Computed values

Sb_6 on NH-terminated TiN(111), NH filling every site of the next N layer, lowest form found, unreacted with the surface | DFT-PBEsol (remark: the same calculation in r2SCAN+rVV10 missed its lab check; an idealized termination) | energy to split into adsorbed clusters of 3 and 3 atoms: 2.07 eV